Calculated properties

SrNi3Zn6 (R3m) by DFT-r2SCAN → real part of the dielectric constant at a wavelength of 633 nm -5.8, imaginary permittivity ε″ at 633 nm 18